First-principles data

HSE06+D3 gives orthorhombic CsPbI$_{3}$ (caesium lead triiodide) (Pnma) a calculated E$_{g}$^dir of 3.24 eV, a mass density of 5.61 g/cm^3 and a signed distance to the hull of all other phases (positive above) of -19 meV per atom. HSE06 predicts that tetragonal Be1 Cd1 Te2 (I$\bar{4}$2d) has a calculated E$_{g}$^dir of 2.73 eV. HSE06 gives Lu2MoO6 (C2/c) a calculated E$_{g}$^dir of 3.46 eV, a calculated E$_{g}$ (with SOC) of 3.44 eV, a mass density of 8.14 g/cm^3 and a signed distance to the hull of all other phases (positive above) of 19 meV per atom. HSE06 gives MgSnP2 (I-42d) a calculated E$_{g}$^dir of 2.10 eV and a calculated E$_{g}$ (with SOC) of 2.09 eV. PBE0 predicts that ilmenite-type zinc metatitanate (R$\bar{3}$) has a calculated E$_{g}$^dir of 5.64 eV, a mass density of 5.20 g/cm^3 and a signed distance to the hull of all other phases (positive above) of 24 meV per atom. Experiment gives it a band gap of 3.06 eV and a density of 5.12 g/cm³ (298 K). HSEsol gives CuPt-ordered GaAlAs$_{2}$ (R3m) a calculated E$_{g}$^dir of 1.73 eV, a calculated E$_{g}$ (with SOC) of 1.62 eV, a mass density of 4.56 g/cm^3 and a signed distance to the hull of all other phases (positive above) of 3 meV per atom. HSE06 predicts that rhombohedral Cd1 Mg1 O2 (R$\bar{3}$m) has a calculated E$_{g}$^dir of 3.44 eV, a calculated E$_{g}$ (with SOC) of 2.95 eV, a mass density of 6.27 g/cm^3 and a signed distance to the hull of all other phases (positive above) of 60 meV per atom. HSE06 predicts that orthorhombic Bi1 Ca1 O5 Ta1 (Pbca) has a calculated E$_{g}$^dir of 4.36 eV. HSE06 gives monoclinic Al1 As1 Ga2 Se3 (Cm) a calculated E$_{g}$^dir of 1.39 eV. HSE06 gives GeSi2O6 (C2) a calculated E$_{g}$^dir of 6.98 eV and a calculated E$_{g}$ (with SOC) of 6.81 eV. HSE06 predicts that trigonal As2 Ca1 O6 (P$\bar{3}$1m) has a calculated E$_{g}$^dir of 6.01 eV. HSE06 predicts that monoclinic O6 Sr2 U1 Zn1 (P2$_{1}$/c) has a calculated E$_{g}$^dir of 3.66 eV.